When the reaction SiH3* → SiH2* + H* (decomposition of an adsorbed fragment; the group's H moves to a surface C atom that is bonded to its site) at two bonded surface atoms (Si-SiH3 and bare C) on otherwise H-passivated 4H-SiC(11-20) (1.07 nm² cell) is calculated with transition-state theory on ωB97M-V//r²SCAN+rVV10 (remark: r2SCAN+rVV10 missed its lab check on barriers), the log10 of the rate constant in s⁻¹ at 1100 °C is 8.4, the log10 of the rate constant in s⁻¹ at 1350 °C is 9.1 and the log10 of the rate constant in s⁻¹ at 1600 °C is 9.7.
When butanal adsorbed on clean Pt(111) (1.07 nm² cell) is calculated with r²SCAN+rVV10 (remark: its electronic state is in doubt), the ΔE_ads for the molecularly adsorbed state (negative = stable) is -0.95 eV.
We ran HSE06 on r²SCAN geometries on an O atom (bonded to 3 Ga; 2.12 Å from the defect) at an O vacancy (charge +2; the missing O was bonded to 2 Ga and 1 Zn; nearest metals Ga at 2.0 Å, Zn at 2.4 Å, Ga at 2.9 Å, Ga at 3.0 Å and Ga at 3.1 Å) in a-Ga-Zn-O (cation ratio Ga:Zn = 5:1) (remark: such values missed their lab check; a learned potential made the glass; includes a lasting rearrangement of the glass) and found that its ¹⁷O quadrupolar coupling constant C_Q is 5.07 MHz.
When a lattice vacancy in diamond cubic Si (net spin 0 μB at charge 0 and 1 μB at charge -1) is calculated with DD-r²SCAN (remark: the spin is unsure; a lower electronic state was found; such values missed their lab check), the full width at half maximum of the emission band at 0 K for electron capture at charge 0 is 0.13 eV and the photoluminescence linewidth at 0 K for recombination of a valence-band hole with the defect in charge state -1 is 0.10 eV.